{"formula": "monoclinic lutetium niobium selenide (LuNbSe4)", "sg": "C2/c", "case": "-1% equibiaxial strain in (001)", "xc": "DFT-PBEsol", "average volume per atom [Å³ per atom]": 23.0}
{"formula": "C4Cl4S3", "sg": "P-1", "case": "at 3 GPa", "xc": "B3PW91", "calculated smallest direct gap [eV]": 3.408}
{"formula": "MoRu2Ni", "sg": "P4/mmm", "xc": "OFR2", "electronic density of states near the Fermi level (within about 0.2 eV) [states/eV per atom]": 0.672, "mean Fermi speed [10⁵ m/s]": 4.555}
{"formula": "rhombohedral C3NTi2V2", "sg": "R-3m", "xc": "PBEsol+DMFT", "maximum PM-phase persistent d-shell moment [μB]": 0.140, "largest instantaneous d-shell magnetic moment [μB]": 1.735, "mass enhancement m*/m": 1.180}
{"formula": "orthorhombic niobium titanium molybdenum selenide (Nb2TiMoSe8)", "sg": "Pmm2", "xc": "rev-vdW-DF2", "average volume per atom [Å³ per atom]": 21.5}
{"formula": "MnFeCoNi", "sg": "R3m", "xc": "DFT-PBEsol", "average volume per atom [Å³ per atom]": 10.4}
{"formula": "trigonal calcium metavanadate (CaV2O6)", "sg": "P-31m", "case": "using the SrV2O6 cell parameters", "xc": "B3LYP", "calculated smallest direct gap [eV]": 3.468}
{"formula": "monoclinic Mo3NbSSe7", "sg": "Pm", "xc": "r²SCAN+D3(BJ)", "average volume per atom [Å³ per atom]": 20.5}
{"formula": "rhombohedral Fe-Au compound FeAu", "sg": "R-3m", "case": "spins antiparallel between neighbouring (11-20) planes", "xc": "PBEsol+SOC", "net spin moment [Bohr magnetons per atom]": 0.00}
{"formula": "rhombohedral BiCuSeTe", "sg": "R-3m", "xc": "DFT (LDA)", "remark": "doubtful: the gap is so narrow that the bands may be inverted", "hole conductivity effective mass (directional harmonic mean) [m_e]": 0.225}
{"formula": "rhombohedral magnesium mercury zinc sulfide (Mg2HgZnS4)", "sg": "R3m", "xc": "r²SCANh", "calculated smallest direct gap [eV]": 2.167}
{"formula": "cubic GeSbTa6", "sg": "Pm-3", "xc": "DFT (r2SCAN)", "calculated energy band gap [eV]": 0.00}
{"formula": "carbon dioxide-III", "sg": "Cmce", "case": "biaxially strained by +2.25% in the (010) plane, cell otherwise fixed", "xc": "PET-MAD-S 1.6+D3(BJ) (machine-learned potential)", "E_strained − E_unstrained [meV atom⁻¹]": 0.985, "avg. in-plane stress (+ = tension) [GPa]": 0.446}
{"formula": "orthorhombic gold germanide (AuGe4)", "sg": "Ccce", "xc": "MS-PBEl", "average volume per atom [Å³ per atom]": 18.7}
{"formula": "trigonal indium lead gallium fluoride (InPbGaF6)", "sg": "P312", "case": "using the InCdGaF6 cell parameters", "xc": "HSE06+BSE", "median ħω of optical transitions [eV]": 5.384}
{"formula": "rhombohedral Ge5S6", "sg": "R-3m", "xc": "rev-vdW-DF2", "E_form [eV atom⁻¹]": -0.35}
{"formula": "monoclinic lead titanium oxide (PbTi3O7)", "sg": "P21/m", "case": "-3% [010] uniaxial strain", "xc": "GFN1-xTB (tight binding)", "average volume per atom [Å³ per atom]": 10.6}
{"formula": "B2 FeRh", "sg": "Pm-3m", "case": "using the RhGa cell parameters", "xc": "r²SCAN+SOC", "calculated energy band gap [eV]": 0.00}
{"formula": "orthorhombic lutetium oxybromide (LuOBr)", "sg": "Pmmn", "xc": "rVV10", "bulk modulus B0 [GPa]": 36}
{"formula": "triclinic C3Se8", "sg": "P-1", "xc": "GLLB-SC", "calculated smallest direct gap [eV]": 2.061}
{"formula": "orthorhombic Fe-Pt-Pd-Ni compound Fe5PtPdNi", "sg": "Imma", "xc": "EAM (force field)", "isotropic shear modulus μ (Hill approximation) [GPa]": 43.59, "VRH Young's modulus [GPa]": 119.2, "maximum phonon frequency at Γ (simulation cell) [cm^-1]": 264.4, "energy relative to the ordered Amm2 structure [meV atom⁻¹]": 0.073, "Poisson's ratio (Voigt–Reuss–Hill average)": 0.367, "aggregate compressional wave velocity VP [km s⁻¹]": 4.361}
{"formula": "BaPdSe2O6", "sg": "C2/c", "xc": "DFT-PBEsol", "hole conductivity effective mass (directional harmonic mean) [m_e]": 1.641}
{"formula": "Ti2Cr6C4AsP3", "sg": "Cm", "xc": "DFT-PBEsol", "electronic density of states near the Fermi level (within about 0.4 eV) [states/eV per atom]": 0.785, "DOS spin polarization near EF [%]": 16.33, "maximum spin magnetic moment on a single atom [μB]": 0.954}
{"formula": "monoclinic Cu4HgSe6Sn2Te2Zn", "sg": "Cm", "case": "+1.5% [010] uniaxial strain", "xc": "PET-OMAD-S (machine-learned potential)", "E_strained − E_unstrained [meV atom⁻¹]": 0.893, "stress along the uniaxial loading direction (positive for tension) [GPa]": 0.780}
{"formula": "cubic rhodium silver germanide (Rh2AgGe)", "sg": "Fm-3m", "xc": "PBEsol+SOC", "remark": "without LO-TO splitting", "top zone-centre optical mode [cm^-1]": 225}
{"formula": "trigonal Br3Cs2I3Mo", "sg": "P-3m1", "xc": "rMGGAC", "electronic density of states near the Fermi level (within about 0.4 eV) [states/eV per atom]": 0.404, "DOS spin polarization near EF [%]": 61.27, "maximum spin magnetic moment on a single atom [μB]": 1.845}
{"formula": "cubic ordered InAs0.5Sb0.5", "sg": "F-43m", "xc": "DFT-PBEsol", "average volume per atom [Å³ per atom]": 31.4}
{"formula": "Ta3Ru", "sg": "P4/mmm", "case": "+1.5% biaxial strain in the (001) plane, other dimensions held", "xc": "optPBE-vdW", "calculated energy band gap [eV]": 0.00}
{"formula": "trigonal Rh-Ni-Cu compound Rh4NiCu5", "sg": "P3m1", "xc": "DFT-PBEsol", "E_form [eV atom⁻¹]": 0.08}
{"formula": "Zr5Au3", "sg": "P4/mmm", "xc": "DFT (r2SCAN)", "average volume per atom [Å³ per atom]": 20.8}
{"formula": "Bi4S3Te3", "sg": "Cm", "case": "-1.5% biaxial strain in the (0001) plane", "xc": "r²SCAN+D3(BJ)", "unit-cell parameter a [Å]": 7.157, "unit cell dimension b [Å]": 4.132, "c [Å]": 20.29, "mass per unit volume [g/cm^3]": 7.329, "mean nearest-neighbor separation [Å]": 2.942, "minimum first-shell distance around Te [Å]": 2.999}
{"formula": "trigonal manganese nitride (Mn6N)", "sg": "P-31m", "xc": "SevenNet-l3i5 (machine-learned potential)", "average volume per atom [Å³ per atom]": 10.5}